| Crystal | Symmetry | Method | Remark | Excess enthalpy over a mechanical mixture of P3m1 MgZn5O6 and P3m1 MgCd5O6 [meV atom⁻¹] |
|---|---|---|---|---|
| MgZn2Cd3O6 | P3m1, trigonal | PBE+D4 | doubtful: it includes the strain energy of another functional's geometry | 28.43 |
| MgZnCd4O6 | P3m1, trigonal | r²SCAN | doubtful: it includes the strain energy of another functional's geometry | 23.89 |